Computed values

We ran r2SCAN+U on Ni2AuTeO6 [P1] and found that its magnetic moment per atom is 0.00 μB/atom.

We ran r2SCAN on SrNiRh [Imma] and found that its calculated density is 7.76 g/cc, its energy above the lowest-energy combination of other phases is 36 meV/atom, its E_coh is 4.10 eV atom⁻¹ and its Fermi-level density of states is 0.62 per eV per atom.

When Sr2Pt2Cu [Immm] is calculated with phonons alone in r2SCAN, at 300 K, the r2SCAN electron mean free path at 300 K is 17.4 nm.

We ran r2SCANh on LiBi3O6 [P21/c] and found that its volume per atom is 13.5 Å³/atom.

When RbBaMnO4 [Pnma] is calculated with r2SCAN+U, the calculated density is 4.74 g/cc and the energy above the lowest-energy combination of other phases is -29 meV/atom.

We ran r2SCANh on anti-Ruddlesden–Popper Ca4As2O [I4/mmm] and found that its volume per atom is 22.6 Å³/atom.

We ran r2SCAN+rVV10 on Pr2Er3Se6 [C2/m] and found that its calculated density is 7.18 g/cc, its energy above the lowest-energy combination of other phases is 1 meV/atom and its Fermi-level density of states is 0.39 per eV per atom.

When CsHS3 [P21] is calculated with DD-RSH-CAM with spin-orbit coupling, the theoretical energy by which the lowest direct gap exceeds the band gap with the DD-RSH-CAM functional is 0.28 eV.

We ran r2SCAN on TbPt2Cu3 [P6/mmm] and found that its Ep,mid/Ep,max of the three principal plasma energies is 0.71, its solar absorptance of a flat surface is 33 %, its T_vis (daylight, 200 nm thick film) is 0.00 %, its plasmonic quality factor −ε1/ε2 at 555 nm is 0.52, its reflectivity R(λ = 555 nm) is 60 % and its difference in reflectivity between polarization directions at a wavelength of 555 nm is 22 points.

We ran rev-vdW-DF2 on PtGeSe [Pca21] and found that its E_f is -0.56 eV atom⁻¹.

When the (001) surface of Zr6C2N [C2/m] is calculated with r2SCAN, the specific surface energy is 1.66 J/m².

We ran r2SCAN+U on Fe4OF6 [C2/c] and found that its highest magnetic moment on any atom is 3.49 μB, its Js is 0.00 T and its energy advantage of parallel spin alignment over the best alternative arrangement is -29 meV per magnetic atom.

When Ni5Zn2Ge [I4/mmm] is calculated with r2SCAN, the E_f is -0.21 eV atom⁻¹.

We ran r2SCAN+U on Ti2V4O9 [P-3c1] (remark: without scattering by spins) and found that its a-axis lattice thermal conductivity κ_lat at 300 K (r2SCAN+U, phonon BTE) is 15.48 W m-1 K-1, its r2SCAN+U phonon thermal conductivity in the b direction at 300 K from the Boltzmann transport equation is 15.48 W m-1 K-1, its κph ∥ c (300 K, BTE, r2SCAN with Hubbard U) is 14.14 W m-1 K-1, its maximum directional κL at 300 K from the r2SCAN+U phonon Boltzmann transport equation is 15.48 W m-1 K-1 and its κl,avg (300 K, isotopically pure, BTE, r²SCAN+U) is 15.23 W m-1 K-1.

We ran r2SCAN+rVV10 on Ta11W5 [Pm] and found that its Ep,mid/Ep,max of the three principal plasma energies is 0.99, its solar absorptance of a flat surface is 35 %, its T_vis (daylight, 10 nm thick film) is 25 %, its plasmonic quality factor −ε1/ε2 at 1064 nm is 2.61, its reflectivity R(λ = 1064 nm) is 89 % and its difference in reflectivity between polarization directions at a wavelength of 1064 nm is 1 points.

When Ti2V3C4 [C2/m] is calculated with isotropic Eliashberg theory in r2SCAN, the superconducting critical temperature Tc from the isotropic Eliashberg equations is 0.8 K.

When Pr2SiO4(CN2) [P-1] is calculated with r2SCANh (remark: without LO-TO splitting), the ω_max(Γ) is 2077 1/cm.

We ran r2SCAN on Ti2GaGe3 [Amm2] and found that its elastic shear modulus is 86 GPa and its elastic modulus (E) is 209 GPa.

We ran r2SCAN on Cu2GeO3 [Cmc21] and found that its E_f is -1.01 eV atom⁻¹.

When KNbO2(SeO4)·H2O [P21/c] is calculated with r2SCAN, the Debye velocity vD is 2.49 km s⁻¹, the maximum speed of sound in any direction is 4.84 km s⁻¹, the slowest speed of sound in any crystal direction is 1.82 km s⁻¹, the polycrystalline acoustic impedance is 13.8 MRayl and the Cahill minimum thermal conductivity κ_min at 300 K is 0.79 W m-1 K-1.

We ran r2SCAN+rVV10 on the (21-30) surface of Sc2RuAl3 [P63/mmc] and found that its work function Φ is 3.85 eV.

We ran rev-vdW-DF2 on nitrosyl bromide [P21/c] and found that its volume per atom is 20.4 Å³/atom.

We ran r2SCAN on Fe2Co2Al7 [C2/m] and found that its hyperbolic bandwidth is 0.00 eV, its CIELAB chroma is 2, its CIELAB lightness is 75, its a* is 0.00, its b* is 2 and its lowest of the three principal plasma energies is 3.28 eV.

When Ag2CdSnSeS3 [Cm] is calculated with r2SCAN+rVV10, the calculated density is 5.18 g/cc, the energy above the lowest-energy combination of other phases is 23 meV/atom and the E_coh is 3.28 eV atom⁻¹.